DFT results

Calculations on cubic perovskite NbSrO3 (bands: r2scan, kelvin: 600) with r2SCAN+DMFT on the frontier bands at 600 K, paramagnetic yield a paramagnet's gap by DMFT on the frontier bands of 0.0 eV and a mass enhancement by DMFT on the frontier bands of 1.4.